First-principles data

r²SCAN run on Al4NP3 (space group R3m), substitutional As on the P site (AsP) (site 3 of 3), 1 out of 12 finished: substitution energy = 0.46 eV